DFT results

- C2N2 (Pbca), +2% biaxial strain in the (001) plane, other dimensions held: evGW@r2SCAN calculated lowest direct bandgap 10.14 eV
- MnLi2Cl4 (#121), +2.4% biaxial strain parallel to (001), zero out-of-plane strain: DFT (PBEsol) mean nearest-neighbour distance 2.350 Å, d_min(Li–first shell) 2.389 Å, distance from lithium to the furthest atom in its first coordination sphere 2.389 Å
- InSb (indium(III) antimonide) (#166): PBEsol+D3(BJ) density of states within about 0.2 eV of the Fermi energy 0.581 states/eV per atom, mean magnitude of the group velocity on the Fermi surface 10.46 10⁵ m/s
- CoLa2O4 (#64), in the ferromagnetic phase: DFT (r2SCAN) magnetic moment per atom 0.35 Bohr magnetons per atom